With DFT (r2SCAN), we obtain for BBa₃O₃P [P6₃/mmc] a strongest infrared line of 1201 cm-1, a strongest infrared line's intensity of 3564 km/mol, a total infrared intensity of 6363 km/mol and a highest polar longitudinal frequency of 1246 cm-1.
With r2SCAN+U, we obtain for ferrous pseudobrookite (FeO₅Ti₂) a rms displacement along one axis at 0 K (Fe) of 0.043 Å, a rms displacement along one axis at 0 K (Ti) of 0.039 Å and a rms displacement along one axis at 0 K (O) of 0.057 Å.
With r2SCAN+rVV10, we obtain for Sr2CaAsN [Imma] a calculated band gap of 0.7 eV.
With DFT (r2SCAN), we obtain for GeNb₂O₆ [Cc] a rms displacement along one axis at 0 K (Ge) of 0.042 Å, a rms displacement along one axis at 0 K (Nb) of 0.033 Å and a rms displacement along one axis at 0 K (O) of 0.057 Å.
Calculations on Zn₂GaTaN₄ (zinc gallium tantalum nitride) [Pmn2₁] with DFT (r2SCAN) yield a strongest infrared line of 642 cm-1, a strongest infrared line's intensity of 1881 km/mol, a total infrared intensity of 7865 km/mol and a highest polar longitudinal frequency of 825 cm-1.
Calculations on MgO₆PdTe [P3̄1c] with DFT (r2SCAN) yield a highest phonon frequency of 714 cm-1, a highest longitudinal phonon frequency at gamma of 714 cm-1, a mean phonon frequency of 414 cm-1, a Debye temperature of the mean phonon frequency of 794 K, a widest phonon gap of 114 cm-1 and a zero point energy of 77.0 meV/atom.
With DFT (r2SCAN), we obtain for C₃O₃Rb [C2/m] (remark: without LO-TO splitting) a top optical phonon of 1677 cm-1.
With r2SCAN+SOC, we obtain for holes in GeIn₂S₄ [Pnma] (remark: The undoped crystal's own electrons and holes change the coefficient by 10 μV/K or more up to 10¹⁸ per cm³ at 900 K, and the second set's often at heavier doping and lower temperature too. Those values hang on the gap, and on giving electrons and holes the same relaxation time. r2SCAN usually makes a gap too narrow. HSE06 gives these bands a gap of 1.30 eV) a Seebeck coefficient at 900 K (doping 1e+18 per cm³) of 491 μV/K, a Seebeck coefficient at 900 K (doping 1e+19 per cm³) of 455 μV/K, a Seebeck coefficient at 900 K (doping 1e+20 per cm³) of 262 μV/K and a Seebeck coefficient at 900 K (doping 1e+21 per cm³) of 68 μV/K.
With HSE06+SOC, we obtain for electrons in AgMg₂GaTe₄ (silver magnesium gallium telluride) [I4̄2m] a Seebeck coefficient at 900 K (doping 1e+18 per cm³) of -564 μV/K, a Seebeck coefficient at 900 K (doping 1e+19 per cm³) of -370 μV/K, a Seebeck coefficient at 900 K (doping 1e+20 per cm³) of -200 μV/K and a Seebeck coefficient at 900 K (doping 1e+21 per cm³) of -81 μV/K.
Calculations on Yb₂AlSi₂ (ytterbium aluminum silicide) [P4/mbm] with DFT (r2SCAN) yield a highest mode slope of 5.8 cm-1/GPa, a highest mode Gruneisen parameter of 1.09, a least Gruneisen parameter of modes from 50 cm-1 of 1.09 and a bulk modulus of 76 GPa.
With r2SCAN+U, we obtain for delafossite CoCuO₂ (600 K) a lattice thermal conductivity of 47 W/(m K), an isotopically pure lattice thermal conductivity of 48 W/(m K), a lattice thermal conductivity in 100 nm grains of 27 W/(m K), a lattice thermal diffusivity of 12 mm²/s, an isochoric heat capacity of 3.82 MJ/(m³ K) and a heat capacity weighted anharmonic linewidth percent of frequency of 4.5.
Calculations on YAsS3 [Ama2] with DFT (r2SCAN) yield a powder d of 10.1 pm/V, a largest d with pump and harmonic polarised alike of 14.0 pm/V and a Miller ratio of 0.091 pm/V.
Calculations on As₄CdGa₄S [R3m] (300 K) with DFT (r2SCAN) yield a median free path (heat carriers) of 94 nm, a median speed (heat carriers) of 2.4 km/s and a median lifetime (heat carriers) of 41 ps.
With DFT (r2SCAN), we obtain for CaO₄Sr [C2] a refractive indices for light polarised (at θ = 61° from z and φ = 0° from x) of 1.698, a refractive indices for light polarised (along b) of 1.741 and a refractive indices for light polarised (along c) of 1.870.
With DFT (r2SCAN), we obtain for BeSO4 [I-4] (at 600 K) a lattice thermal conductivity of 6.3 W/(m K), an isotopically pure lattice thermal conductivity of 6.3 W/(m K), a lattice thermal conductivity in 100 nm grains of 5.5 W/(m K), a lattice thermal diffusivity of 2.2 mm²/s, an isochoric heat capacity of 2.91 MJ/(m³ K) and a heat capacity weighted anharmonic linewidth percent of frequency of 2.8.
With HSE06+SOC, we obtain for electrons in BGa₇N₈ [Cm] a Seebeck coefficient at 300 K (doping 1e+18 per cm³) of -315 μV/K, a Seebeck coefficient at 300 K (doping 1e+19 per cm³) of -138 μV/K and a Seebeck coefficient at 300 K (doping 1e+20 per cm³) of -37 μV/K.
With DFT (r2SCAN), we obtain for Y5Si3 [P63/mcm] (at 300 K) a frequency below which heat is carried (50%) of 49 cm-1 and a frequency below which heat is carried (90%) of 119 cm-1.
With HSE06+SOC, we obtain for holes in CaPdF₆ (calcium palladium fluoride) [R3̄] (remark: The holes are so heavy that they may hop rather than move in bands, which the calculation assumes) a highest power factor over relaxation time (300 K) of 12 ×10¹⁰ W/(m K² s), a highest power factor over relaxation time (600 K) of 10 ×10¹⁰ W/(m K² s) and a highest power factor over relaxation time (900 K) of 9.8 ×10¹⁰ W/(m K² s).
Calculations on holes in CdGa4P4S [R3m] with r2SCAN+SOC yield a highest power factor over relaxation time (300 K) of 6.0 ×10¹⁰ W/(m K² s), a highest power factor over relaxation time (600 K) of 20 ×10¹⁰ W/(m K² s) and a highest power factor over relaxation time (900 K) of 39 ×10¹⁰ W/(m K² s).
Calculations on GaNi₂O₆Sb [R3] with r2SCAN+U and HSE06 yield a strongest infrared line of 427 cm-1, a strongest infrared line's intensity of 1284 km/mol, a total infrared intensity of 6274 km/mol and a highest polar longitudinal frequency of 718 cm-1.
Calculations on LaPd₂Al₃ intermetallic [P6/mmm] with DFT (r2SCAN) yield a plasma energy of 5.6 eV, a root mean square Fermi speed of 0.71 ×10⁶ m/s, a states of both spins at Fermi level of 0.43 per eV per atom, an electron phonon coupling lambda of 0.43, a transport electron phonon coupling of 0.44 and a phonon energy below which half of the transport coupling lies of 13 meV.
Calculations on LaRu3B2 [P6/mmm] with DFT (r2SCAN) yield a highest phonon frequency of 669 cm-1, a mean phonon frequency of 253 cm-1, a Debye temperature of the mean phonon frequency of 484 K, a widest phonon gap of 43 cm-1, a zero point energy of 47.0 meV/atom and an isochoric specific heat at 298 K of 0.277 J/(g K).
Calculations on Ca₄NSbTe [Cmcm] (300 K) with r2SCAN+rVV10 yield a frequency below which heat is carried in 100 nm grains (50%) of 64 cm-1 and a frequency below which heat is carried in 100 nm grains (90%) of 253 cm-1.
With r2SCAN+SOC, we obtain for holes in La₃AuSnS₇ (lanthanum gold tin sulfide) [P6₃] a Seebeck coefficient at 600 K (doping 1e+18 per cm³) of 667 μV/K, a Seebeck coefficient at 600 K (doping 1e+19 per cm³) of 470 μV/K, a Seebeck coefficient at 600 K (doping 1e+20 per cm³) of 278 μV/K and a Seebeck coefficient at 600 K (doping 1e+21 per cm³) of 114 μV/K.